First-principles data

## MnPdAuIn (space group #216)
r²SCAN results
wavelength of the dip in R(λ): 460 nm
reflectivity at the bottom of the spectral dip: 32 %

## YZr2As3 (space group #71)
r²SCAN results
wavelength of the dip in R(λ): 670 nm
reflectivity at the bottom of the spectral dip: 31 %